DFT results

| compound | case | functional | remark | Re contribution to the conduction band minimum [%] | CB edge exchange splitting (minority spin minus majority spin) [eV] |
|---|---|---|---|---|---|
| 2H-MoSe₂:Re (P63/mmc, 12.5% Mo-site substitution, [Re] = 2.0×10²¹ cm⁻³) | layered bulk, periodic dopants (q = 0), undoped r2SCAN+rVV10 cell, w/o SOC | LAK on r²SCAN+rVV10 geometries | not checked against measurements | 16 | 0.101 |